m-zirconia, substitutional arsenic on the oxygen site, O site in a shell of 3 Zr, mean radius 2.09 Å, charge states +5 and +4 with net moments of 0 μB and 1 μB respectively, the +4 state being metastable; r2SCAN (remark: it has rearranged away from the named sites; one charge is never the lowest (negative U)); mass-weighted displacement ΔQ between the charge states (+5/+4) 5.97 amu^½ Å; largest displacement of an atom between the charge states (+5/+4) 0.50 Å
ZnO (zinc oxide), substitutional molybdenum on the zinc site, M_tot = 0 μ_B at q = +4, M_tot = 1 μ_B at q = +3; r2SCAN (remark: an unsure charge correction; one charge would lose its carrier to a band); mass-weighted displacement ΔQ between the charge states (+4/+3) 3.19 amu^½ Å; largest displacement of an atom between the charge states (+4/+3) 0.15 Å